DFT results

ScGe₂TaO₆ (space group Fm3̄m), at 4.5 GPa
functional: DFT-r2SCAN
electron effective mass m*: 0.29 m₀

ordered AlP₀.₅As₀.₅ (space group R3m)
functional: DFT-PBEsol
electron effective mass m*: 0.33 m₀

ordered Al₀.₇₅In₀.₂₅N (space group I4/mmm), ε_[001] = -1.2%, uniaxial
functional: DFT-r2SCAN
electron effective mass m*: 0.34 m₀

Li₄PtPdF₁₂ (space group R3̄m)
functional: DFT-PBE
electron effective mass m*: 2.60 m₀

Pb₃SO₆ (space group Cmcm)
functional: LAK
electron effective mass m*: 0.72 m₀

ordered Zr₀.₅Ti₀.₅S₂ (space group Pmmn)
functional: DFT-r2SCAN
electron effective mass m*: 1.23 m₀

ordered GeS₀.₅Se₀.₅ (space group P2₁/m), sheared by +4.5% between the [100] and [010] axes
functional: GLLB-SC
electron effective mass m*: 0.26 m₀

Cd₂HgF₆ (space group P3̄m1), ε_biax = +3% in the (0001) plane, all other strains zero
functional: DFT-PBEsol
electron effective mass m*: 0.37 m₀